First-principles data

Formula, System, Functional, Remark, Result
amorphous SiO₂ surface bearing 4.1 OH groups per nm², "reaction O-H* + MoO2Cl2 → O-MoO2Cl* + HCl at a full inhibitor layer of bis(dimethylamino)dimethylsilane (bound by SiMe2(NMe2)2 + H* → SiC4H12N* + C2H7N; 2.1 per nm²), less one molecule per cell,, 1.45 nm² supercell, gas pressure 10 Pa", transition-state theory on r²SCAN+rVV10, not checked against measurements; a higher saddle may lie on the way; an unconfirmed saddle; one patch of a glass that a learned potential made; the reference layer relaxed to a lower form; the slab has a lower form; with estimated vibrations, Arrhenius activation energy of the reaction from the adsorbed state (400 °C) 0.76 eV; log10 of the prefactor of the reaction from the adsorbed state in s⁻¹ (400 °C) 13.2; log10 of the rate constant of the reaction from the adsorbed state in s⁻¹ (400 °C) 7.5; log10 of the reverse rate constant in s⁻¹ (400 °C) 11.7; log10 of the reaction probability per collision (400 °C) -5.2
"NH₂/NH-terminated amorphous Si₃N₄ (4.3 NH₂/nm², 4.3 NH/nm²)", "reaction N-H* + HfCl4 → N-HfCl3* + HCl at a full inhibitor layer of butanoic acid (bound by nPrCOOH + NH2* → C4H7O2* + NH3; 4.3 per nm²), less one molecule per cell,, 1.16 nm² supercell, gas pressure 10 Pa", transition-state theory on ωB97M-V//r²SCAN+rVV10, not checked against measurements; its edge-sharing tetrahedra may be unusually reactive; one patch of a glass that a learned potential made; the slab has a lower form; with estimated vibrations, Arrhenius activation energy of the reaction from the adsorbed state (250 °C) 1.79 eV; log10 of the rate constant of the reaction from the adsorbed state in s⁻¹ (250 °C) -4.1; log10 of the reverse rate constant in s⁻¹ (250 °C) 6.6; log10 of the reaction probability per collision (250 °C) -5.6